Computed values

r2SCAN meta-GGA predicts that a Fe-for-Al substitution (FeAl) in tetragonal AlInP2 (P-4m2) has a QTAIM charge of the Fe atom with the defect in the 0 charge state of 0.96 e, a QTAIM charge of the Fe atom with the defect in the -1 charge state of 0.82 e and a QTAIM charge of the Fe atom with the defect in the -2 charge state of 0.59 e.
r2SCAN+rVV10 predicts that interstitial Fe in zinc-blende GaSb (F-43m) has a QTAIM charge of the Fe atom with the defect in the +1 charge state of 0.47 e and a QTAIM charge of the Fe atom with the defect in the 0 charge state of 0.30 e.
r2SCAN+rVV10 gives a top Fe atom (originally bonded to 5 Cl) carrying 1 CH3CN on (10-14)-oriented FeCl2 surface (1.50 nm² slab cell) a Bader atomic charge of Fe of 1.37 e, a Q_Bader(ligands, total) of 0.03 e, an outward displacement of the Fe atom of 0.41 Å, a minimum Fe-surface bond length of 2.34 Å and a no. of Fe-surface bonds left of 5.
r2SCAN+rVV10 predicts that the added Fe atom (originally bonded to 4 Fe) carrying 2 Cl on (110) surface of iron with one adatom (1.44 nm² slab cell) (remark: a state may be metastable) has a Bader atomic charge of Fe of 0.55 e, a Q_Bader(ligands, total) of -1.30 e, an outward displacement of the Fe atom of 0.05 Å, a minimum Fe-surface bond length of 2.29 Å and a no. of Fe-surface bonds left of 4.